- K$_2$Pb$_3$Cl$_8$ (C2/m, No. 12): r²SCAN+rVV10 occupied Cl 3p band center relative to the valence band maximum -1.65 eV
- AgInBr4 (P-42c): r²SCAN+rVV10 occupied Br 4p band center relative to the valence band maximum -1.90 eV
- TlLuGeTe$_3$ (P2$_1$/m, No. 11): r²SCAN+rVV10 occupied Te 5p band center relative to the valence band maximum -2.29 eV
- BaBiAuTe$_3$ (P2$_1$/m, No. 11): r²SCAN+rVV10 occupied Au 5d band center relative to the valence band maximum -4.00 eV, n(Te 5s) per atom summed over filled states 1.9, occupied Te 5s band center relative to the valence band maximum -11.12 eV, n(Te 5p) per atom summed over filled states 4.7, occupied Te 5p band center relative to the valence band maximum -2.59 eV
- CsSb2S4 (P-1): r²SCAN+rVV10 occupied S 3p band center relative to the valence band maximum -2.60 eV
- Cs$_3$GeCl$_6$ (P2$_1$/c, No. 14): r²SCAN+rVV10 occupied Cl 3p band center relative to the valence band maximum -2.91 eV
- AcH2Br (P-3m1): r²SCAN+rVV10 occupied Br 4p band center relative to the valence band maximum -2.08 eV
- CsNa$_2$SbCl$_6$ (R3, No. 146): r²SCAN+rVV10 occupied Cl 3p band center relative to the valence band maximum -1.86 eV
- Tl$_3$CaMn$_2$Cl$_9$ (P$\bar{3}$m1, No. 164): r²SCAN+U+rVV10 occupied Cl 3p band center relative to the valence band maximum -1.89 eV
- FrLaMnSe$_3$ (Cmcm, No. 63): r²SCAN+rVV10 occupied Se 4p band center relative to the valence band maximum -1.72 eV
- RbBaTaS$_4$ (Pnma, No. 62): r²SCAN+rVV10 occupied S 3p band center relative to the valence band maximum -1.84 eV
- Rb$_2$SrPbCl$_6$ (P2$_1$/c, No. 14): r²SCAN+rVV10 occupied Cl 3p band center relative to the valence band maximum -1.48 eV
- KBePuSe$_3$ (P2$_1$/m, No. 11): r²SCAN+rVV10 occupied Se 4p band center relative to the valence band maximum -2.81 eV
- HgIn$_3$Br$_3$ (R$\bar{3}$, No. 148): r²SCAN+rVV10 occupied Br 4p band center relative to the valence band maximum -3.50 eV
- Na$_3$Bi$_2$MnS$_6$ (C2/m, No. 12): DFT (r2SCAN) occupied S 3p band center relative to the valence band maximum -2.45 eV
- RbInBr$_3$ (P$\bar{3}$, No. 147): r²SCAN+rVV10 occupied Br 4p band center relative to the valence band maximum -1.49 eV
- Fr2NaInSb2 (Ibam): r²SCAN+rVV10 occupied Sb 5p band center relative to the valence band maximum -1.28 eV
- CsLa$_2$AgS$_4$ (Cmcm, No. 63): r²SCAN+rVV10 occupied La 4f band center relative to the valence band maximum -1.28 eV, n(S 3p) per atom summed over filled states 4.9, occupied S 3p band center relative to the valence band maximum -1.91 eV
- Tl$_4$CrI$_6$ (P4/mnc, No. 128): r²SCAN+U+rVV10 occupied I 5p band center relative to the valence band maximum -2.22 eV
- K$_3$Sc$_2$NpTe$_6$ (C2/m, No. 12): r²SCAN+rVV10 occupied Np 5f band center relative to the valence band maximum -0.51 eV, n(Te 5s) per atom summed over filled states 1.7, occupied Te 5s band center relative to the valence band maximum -10.65 eV, n(Te 5p) per atom summed over filled states 4.8, occupied Te 5p band center relative to the valence band maximum -2.25 eV
- CsSnAs (C2/m, No. 12): r²SCAN+rVV10 occupied As 4s band center relative to the valence band maximum -10.56 eV, n(As 4p) per atom summed over filled states 4.0, occupied As 4p band center relative to the valence band maximum -2.43 eV
- Cs$_2$PbZn$_2$Te$_4$ (C2/m, No. 12): r²SCAN+rVV10 occupied Zn 3d band center relative to the valence band maximum -7.00 eV, n(Te 5s) per atom summed over filled states 1.8, occupied Te 5s band center relative to the valence band maximum -10.64 eV, n(Te 5p) per atom summed over filled states 5.0, occupied Te 5p band center relative to the valence band maximum -1.91 eV
- CsNaCeCl$_6$ (P$\bar{3}$1c, No. 163): r²SCAN+rVV10 occupied Cl 3p band center relative to the valence band maximum -0.77 eV
- Ba2Sb2S5 (Ima2): r²SCAN+rVV10 occupied S 3p band center relative to the valence band maximum -2.76 eV
- K$_3$TaI$_2$Cl$_6$ (C2/m, No. 12): r²SCAN+rVV10 occupied Cl 3p band center relative to the valence band maximum -3.25 eV
- Bi$_2$IrSe$_4$Cl (C2/m, No. 12): r²SCAN+rVV10 occupied Se 4p band center relative to the valence band maximum -3.02 eV, n(Cl 3p) per atom summed over filled states 5.5, occupied Cl 3p band center relative to the valence band maximum -2.94 eV
- Sn$_2$BrCl$_3$ (C2/m, No. 12): r²SCAN+rVV10 occupied Cl 3p band center relative to the valence band maximum -2.44 eV
- BiAuS$_2$ (P2/c, No. 13): r²SCAN+rVV10 occupied S 3p band center relative to the valence band maximum -3.13 eV
- SrCuCmS3 (Cmcm): DFT (r2SCAN) occupied S 3p band center relative to the valence band maximum -2.79 eV
- GdICl2 (C2/m): r²SCAN+rVV10 occupied Cl 3p band center relative to the valence band maximum -2.28 eV
- Ba$_2$CaUS$_6$ (P2$_1$/c, No. 14): r²SCAN+rVV10 occupied S 3p band center relative to the valence band maximum -1.44 eV
- Li₂Rb₂S₄U (C2/m): r²SCAN+rVV10 occupied S 3p band center relative to the valence band maximum -2.57 eV